First-principles data

formula, space group, case, lab value, theory, result
ScRhH3, Cmcm, -, -, r2SCAN, mass density 5.77 g/cc; formation energy with respect to competing phases -75 meV atom⁻¹; cohesive energy 3.92 eV/atom; D(EF) 0.12 per eV per atom
orthorhombic Ca2Si, Pnma, -, "band gap = 0.9 eV (298 K, from conductivity slope or optical absorption edge, not stated which)", evGW0, calculated bandgap energy 0.99 eV
Cd2SiS4, I-4, "temperature: 600, bands: hse06, carriers: holes, doping: 19", -, "strained cells' levels (r²SCAN, without spin-orbit coupling)", hole deformation potential 1.4 eV
CuAuTeSe3, P21/m, -, -, HSE06, calculated bandgap energy 0.49 eV